Calculated properties

crystal, symmetry, functional, remark, formation enthalpy [eV atom⁻¹], experimental value
Ta3Zn, Pm-3n, PET-OMat-S (machine-learned potential), -, 0.07, -
MgWN2, "P6_3mc, no. 186", r²SCAN, -, -0.73, -
ZrPb2CGe2, I-4m2, SevenNet-0 (machine-learned potential), doubtful: it relaxed to a cell whose proportions differ from the given one's by over 8%, 0.79, -
CaCuSiGe2, "I4mm, no. 107", AM05, -, -0.32, -
Ta5Hg, P4/mmm, MACE-MPA-0 (machine-learned potential), -, 0.21, -
MnNi4, "Immm, no. 71", r²SCAN, -, -0.09, -
NaSrCO3F, "P-6m2, no. 187", r²SCAN, -, -2.51, -
Sc2ZrAgCu2Al3, "Amm2, no. 38", LDA, doubtful: it includes the strain energy of another functional's geometry, -0.42, -
Al5P4Sb, "R3m, no. 160", r²SCAN, -, -0.59, -
PtAg5, P-62m, TM, -, 0.01, -
Ni2Sn, Fd-3m, BEEF-vdW, -, -0.02, -
Ba2CuTeO6, "I4/mmm, no. 139", LDA, doubtful: it includes the strain energy of another functional's geometry, -2.16, -
Cr3Rh, "Pm-3m, no. 221", LDA, -, 0.16, -
LuAP, "R-3c, no. 167", MACE-MPA-0 (machine-learned potential), -, -3.47, -
SrSn4Se3S2, Immm, GGA-PBEsol, -, -0.78, -
Ti2Ru3Bi2, "R3m, no. 160", HSE06, -, -0.45, -
InAl4Sb4As, "R3m, no. 160", r²SCAN, -, -0.29, -
HfRuNiSi2, "I-4m2, no. 119", r²SCAN, -, -0.75, -
Ir7Ga, "Fm-3m, no. 225", r²SCAN, -, -0.08, -
Na2AuCl, "Fm-3m, no. 225", r²SCAN, -, -0.97, -
TaNiAs, P63/mmc, HSE06, -, -0.40, -
Rb2TaCl6, "Fm-3m, no. 225", LDA, -, -1.85, "Rb2TaCl6 (phase not stated): formation enthalpy = -1669 kJ/mol (single crystal, 298 K)"
HfN, P63/mmc, r2SCAN+SOC, doubtful: it includes the strain energy of another functional's geometry, -1.95, "HfN (B1, Fm-3m): formation enthalpy = -88.2 kcal/mol, or -1.91 eV/atom (298 K)"
Li2SiSe3, "Cc, no. 9", LDA, doubtful: it includes the strain energy of another functional's geometry, -0.86, -
Zr3SnSe8, "R-3m, no. 166", HSE06+D3(BJ), -, -1.21, -
Co2CdGe2, P-3m1, r²SCAN, -, 0.16, -
Hf2N2O, "C2/m, no. 12", BEEF-vdW, "doubtful: the pseudopotential, basis or grid may have caused an error", -2.17, -
V3InO6, "R3, no. 146", r²SCAN, -, -2.39, -
In3P2N, "I-4m2, no. 119", PET-OMat-S (machine-learned potential), -, -0.04, -
InAl7As5Sb3, "R3m, no. 160", LDA, doubtful: it includes the strain energy of another functional's geometry, -0.32, -
Ni3Sn-type MoRh3, -, LDA, -, -0.29, -
Ca3NSb, "P6_3/mmc, no. 194", WC, doubtful: it includes the strain energy of another functional's geometry, -1.13, -